With rev-vdW-DF2//r2SCAN+rVV10, we obtain for H2 adsorbed on amorphous Si3N4 with 4.3 NH2 and 4.3 NH per nm², carrying the product of N-H* + WCl5 → N-WCl4* + HCl (1.16 nm² cell) (remark: not checked against measurements; one patch of a glass that a learned potential made; the slab has a lower form) an energy change on adsorption of the intact molecule (negative if bound) of -0.04 eV.
With ωB97M-V//r2SCAN+rVV10, we obtain for H2O adsorbed on a full inhibitor layer of butanethiol (bound by BuSH + OH* → C4H9S* + H2O; 3.1 per nm²) on a-Ta₂O₅ with a surface OH coverage of 4.7 per nm² (1.27 nm² of surface per supercell) (remark: r2SCAN+rVV10 missed its lab check on layers' densities and losses; one patch of a glass that a learned potential made; the slab has a lower form) an energy change on adsorption of the intact molecule (negative if bound) of -0.88 eV.
With rev-vdW-DF2//r2SCAN+rVV10, we obtain for MoOCl4 adsorbed on a full inhibitor layer of acetic acid (bound by AcOH + OH* → C2H3O2* + H2O; 3.4 per nm²) on a-SiO₂ with a surface OH coverage of 4.1 per nm² (1.45 nm² of surface per supercell) (remark: not checked against measurements; one patch of a glass that a learned potential made; the slab has a lower form) an energy change on adsorption of the intact molecule (negative if bound) of -0.85 eV.
Calculations on (cyclopentadienyl)trimethoxohafnium adsorbed on a full inhibitor layer of aniline (bound by aniline → C6H6N* + ½ H2; 1.9 per nm²) on bare Ru(0001) surface (1.57 nm² of surface per supercell) with rev-vdW-DF2//r2SCAN+rVV10 (remark: not checked against measurements) yield an energy change on adsorption of the intact molecule (negative if bound) of -0.80 eV.
With rev-vdW-DF2//r2SCAN+rVV10, we obtain for Mo(CO)6 adsorbed on a full inhibitor layer of acetic acid (bound by AcOH + OH* → C2H3O2* + H2O; 5.4 per nm²), less one molecule per cell, on a-Al₂O₃ with a surface OH coverage of 7.2 per nm² (1.11 nm² of surface per supercell) (remark: not checked against measurements; one patch of a glass that a learned potential made; the reference layer relaxed to a lower form; the slab has a lower form) an energy change on adsorption of the intact molecule (negative if bound) of -0.56 eV.
Calculations on tricarbonyl(cycloheptatriene)molybdenum adsorbed on a full inhibitor layer of 3-hexyne (bound by hexyne → C6H9* + ½ H2; 3.4 per nm²) on bare W(110) surface (1.48 nm² of surface per supercell) with optB88-vdW//r2SCAN+rVV10 (remark: not checked against measurements) yield an energy change on adsorption of the intact molecule (negative if bound) of -0.74 eV.
With r2SCAN+rVV10, we obtain for tricarbonyl(1,3-cyclohexadiene)ruthenium adsorbed on a full inhibitor layer of butanethiol (bound by BuSH → C4H9S* + ½ H2; 5.6 per nm²) on clean (100)-oriented TiN surface (1.78 nm² of surface per supercell) (remark: not checked against measurements; its electronic state is in doubt; the reference layer relaxed to a lower form) an energy change on adsorption of the intact molecule (negative if bound) of -0.42 eV.
With optB88-vdW//r2SCAN+rVV10, we obtain for TaCl5 adsorbed on a full inhibitor layer of butanethiol (bound by BuSH → C4H9S* + ½ H2; 6.1 per nm²) on bare Cu(111) (1.48 nm² cell) (remark: not checked against measurements) an energy change on adsorption of the intact molecule (negative if bound) of -0.66 eV.